Simulation summary

Compound & Case & Method & Remark & Thermochemical threshold energy at 0 K [eV] \\
\hline
reaction SeHI(g) + e⁻ → SeI⁺(g) + H⁻(g) + e⁻ & - & PBE0-D3(BJ)//ωB97X-D3(BJ) & not checked against measurements & 10.99 \\
gas-phase DEA pathway of RuF(OH) with RuF⁻ as the ionic fragment and OH as the neutral fragment & - & PBE0-D3(BJ)//ωB97X-D3(BJ) & not checked against measurements & 2.82 \\
gas-phase ion-pair formation e⁻ + Se(OH)(OEt) → Se(OH)⁻ + OEt⁺ (rearranged) + e⁻ & - & B2GP-PLYP-D3(BJ)//ωB97X-D3(BJ) & not checked against measurements & 7.01 \\
gas-phase dissociative electron attachment e⁻ + Si(O)HMe → SiHMe + O⁻ & - & r2SCAN-D4//ωB97X-D3(BJ) & not checked against measurements & 5.14 \\
gas-phase dissociative electron attachment e⁻ + NHEt → NEt⁻ + H & parent molecule: ethylaminyl radical & ωB97M-V//ωB97X-D3(BJ) & not checked against measurements & 3.42 \\
the gas-phase ion-pair formation e⁻ + GeCl(OH) → GeCl⁺ + OH⁻ + e⁻ & - & B2GP-PLYP-D3(BJ)//ωB97X-D3(BJ) & not checked against measurements & 10.05 \\
the gas-phase dissociative ionization e⁻ + GaCl2(OSiMe3) → GaCl2⁺ + OSiMe3 + 2 e⁻ & - & r2SCAN-D4//ωB97X-D3(BJ) & not checked against measurements & 12.48 \\
gas-phase ion-pair formation e⁻ + MeCpH → C5H5⁺ (SMILES [C]1=CC=CC1) + CH3⁻ + e⁻ & parent molecule: 1-methylcyclopentadiene & ωB97M-V//ωB97X-D3(BJ) & not checked against measurements; a ground state's spin is unsure & 12.80 \\
gas-phase electron-impact dissociative ionization e + Rh(OH)3 → Rh(OH)2⁺ + OH + 2e & - & PBE0-D3(BJ)//ωB97X-D3(BJ) & not checked against measurements; a ground state's spin is unsure & 11.80 \\
gas-phase dissociative ionization e⁻ + GaMe(OSiH3) → GaMe⁺ + SiH3O + 2 e⁻ & - & r2SCAN-D4//ωB97X-D3(BJ) & not checked against measurements & 10.93 \\
gas-phase dissociative electron attachment e⁻ + HfCl(OMe)2 → Hf(OMe)2⁻ + Cl & - & PBE0-D3(BJ)//ωB97X-D3(BJ) & not checked against measurements & 4.96 \\
appearance of F⁺ from gaseous InFBr under electron impact (co-products: InBr + 2 e⁻) & - & ωB97M-V//ωB97X-D3(BJ) & not checked against measurements & 20.20 \\
reaction SnH2(C2H4)(g) + e⁻ → SnH(C2H4)⁺(g) + H⁻(g) + e⁻ & - & CCSD(T)//ωB97X-D3(BJ) & not checked against measurements & 8.49 \\
gas-phase ion-pair formation e⁻ + SnMe3(NH2) → SnMe3⁺ + NH2⁻ + e⁻ & - & CCSD(T)//ωB97X-D3(BJ) & not checked against measurements & 8.99 \\
gas-phase dissociative ionization e⁻ + ZrF2(NMe2)2 → ZrF(NMe2)2⁺ + F + 2 e⁻ & - & B2GP-PLYP-D3(BJ)//ωB97X-D3(BJ) & not checked against measurements & 12.50 \\
gas-phase ion-pair formation e⁻ + YMeCl2 → YMeCl⁺ + Cl⁻ + e⁻ & - & CCSD(T)//ωB97X-D3(BJ) & not checked against measurements & 8.04 \\
dissociative electron ionisation of an isolated SnF2Cl molecule into SnF2⁺, atomic chlorine and 2 outgoing electrons & - & PBE0-D3(BJ)//ωB97X-D3(BJ) & not checked against measurements & 12.60 \\
gas-phase dissociative ionization e⁻ + AlH3(NMe3) → AlH3 + NMe3⁺ + 2 e⁻ & - & B2GP-PLYP-D3(BJ)//ωB97X-D3(BJ) & not checked against measurements & 9.08 \\
gas-phase dissociative ionization e⁻ + EtC≡CEt → CH3CH2CCCH2CH2⁺ (rearranged) + H + 2 e⁻ & parent molecule: 3-hexyne & ωB97M-V//ωB97X-D3(BJ) & - & 10.78 \\
gas-phase dissociative ionization e⁻ + AlH(SMe) → Al(SMe) + H⁺ + 2 e⁻ & - & PBE0-D3(BJ)//ωB97X-D3(BJ) & not checked against measurements & 15.47 \\
gas-phase dissociative ionization e⁻ + Ti(NCO)(OMe)3 → Ti(NCO)(OMe)2⁺ + OCH3 + 2 e⁻ & - & ωB97M-V//ωB97X-D3(BJ) & not checked against measurements & 11.22 \\
gas-phase electron-impact dissociative ionization Ge(NH2) + e⁻ → NH2⁺ + Ge + 2e⁻ & - & B2GP-PLYP-D3(BJ)//ωB97X-D3(BJ) & not checked against measurements; an atom's spin-orbit lowering may be too small & 14.72 \\
gas-phase reaction e + SiF → Si⁺ + F + 2e & - & CCSD(T)//ωB97X-D3(BJ) & not checked against measurements & 14.16 \\
gas-phase negative ion formation via e⁻ + AlOI → AlI⁻ + O & - & PBE0-D3(BJ)//ωB97X-D3(BJ) & not checked against measurements & 3.66 \\